Calculated properties

According to r²SCAN ΔSCF, Rh substituting for Si in beta-Si3N4 (charge +1, atom: N with 2 Si at 1.75 to 1.76 Å and 1 Rh at 1.82 Å, 1.8 Å from the defect) (remark: such values missed their lab check; less sure, as charge may have moved towards the hole) has a core-level N 1s binding-energy shift (relative to the same site in the perfect crystal) of 1.08 eV, a core-level N 1s binding-energy shift (relative to the mean over N's sites in the perfect crystal) of 0.78 eV and a final-state (screening) part of the N 1s shift (relative to the same site in the perfect crystal) of -1.23 eV.
At the transition-state theory on r²SCAN+rVV10 level, the reaction Si-H* + SiMe3(NMe2) → Si-SiMe3* + HNMe2 (SiMe3(NMe2) = (dimethylamino)trimethylsilane) on 4H-SiC(0001) surface with each outermost Si atom capped by a single H (0.98 nm² periodic slab, gas held at 10 Pa) (remark: this method missed its lab check on sticking probabilities; on the hexagonally stacked one of this polytype's two terraces) shows a Arrhenius activation energy of the reaction from the adsorbed state (250 °C) of 2.89 eV, a log10 of the prefactor of the reaction from the adsorbed state in s⁻¹ (250 °C) of 9.9, a log10 of the rate constant of the reaction from the adsorbed state in s⁻¹ (250 °C) of -18.0, a log10 of the reverse rate constant in s⁻¹ (250 °C) of -7.0 and a log10 of the reaction probability per collision (250 °C) of -31.6.
According to r²SCAN+rVV10, the reaction Hf-O + HCl → Hf-Cl + H-O of one molecule with one Hf-O bond in amorphous-phase HfSiO4 (for one reaction site picked to give a low-energy transition state, where O joining 1 Si and 1 Hf at 109° is displaced from Hf bonded to 5 O, breaking a 1.99 Å bond) (remark: a learned potential made the glass; the attacked bond doesn't fully break) has a calculated gap of the cell at Γ (at the transition state) of 4.68 eV and a calculated gap of the cell at Γ (in the product) of 4.44 eV.
At the rev-vdW-DF2 level, the reaction Rh(acac)(CO)2* + H* → Rh(CO)2* + Hacac* on Rh(211) (Hacac: acetylacetone (enol), acac: acetylacetonate) shows a Rh-O distance in the transition state (breaking bond) of 2.54 Å, a O-H distance in the transition state (forming bond) of 1.38 Å, a magnitude of the transition state's imaginary frequency (rigid slab) of 693 cm-1, a net Bader charge on the adsorbate in the transition state of -0.47 e and a zero-point correction to the forward barrier of -0.06 eV.
According to transition-state theory on rev-vdW-DF2//r²SCAN+rVV10, the reaction [C2H3O2]* + MoCl5 → Cl* + [C2H3O2]MoCl4* at a full inhibitor layer of acetic acid (bound by AcOH → C2H3O2* + ½ H2; 7.2 per nm²) on pristine Pt(111) (1.67 nm² periodic slab, gas held at 10 Pa) (remark: not checked against measurements; an unconfirmed saddle; each molecule is taken to wait as the bound ion; the adsorbed precursor is ionized, so this holds only at about one per cell; with estimated vibrations) has a Arrhenius activation energy of the reaction from the adsorbed state (400 °C) of 2.78 eV and a log10 of the rate constant of the reaction from the adsorbed state in s⁻¹ (400 °C) of -8.9.
At the ωB97X-D3(BJ) level, gaseous WO2Cl⁺ (singlet, cation of: chlorodioxotungsten) shows a zero-point energy of 0.219 eV.
According to r²SCAN+rVV10, wurtzite ZnO with Li on 16.7% of the cation sites and In on 16.7% of the cation sites (stress-free, one quasi-random Zn32Li8In8O48 cell) (remark: not checked against measurements) has a longitudinal sound speed along c at open circuit of 5.50 km/s.
According to r²SCAN ΔSCF on r²SCAN+rVV10 geometries, a C atom (in C11H24HfN3; bonded to H, 2 C and Hf; one of 5 alike) of reacted HfCp(NMe2)3 (split into C9H17HfN2 (on O) and C2H7N (with H from the slab, with no bond to the surface)) on HfO2 (amorphous, 6.7 surface OH per nm²) (surface coverage 0.84 nm⁻²) (remark: its lab check passed, but had no case like this; one small patch, and a learned potential made the glass; other products may be lower) has a core-level C 1s binding energy (from the vacuum level of the adsorbate-free surface, calibrated to one measured line) of 288.27 eV.